Calculated properties

At the HSE06 level, a Mg-for-B substitution in h-boron nitride (at the measured lattice, charge 0, spin 1/2, about C1 symmetry, nucleus: B with 3 N at 1.42 to 1.45 Å, 1.42 Å from the atom with the most spin) shows a ¹¹B quadrupolar coupling constant CQ of 3.68 MHz, a η_EFG of 0.18, a spin-up minus spin-down electron count in the atom's Voronoi cell of 0.002 electrons, a local s-channel spin population (PAW-sphere projection) of -0.003 electrons and an integrated p spin density inside the atomic PAW sphere of -0.004 electrons.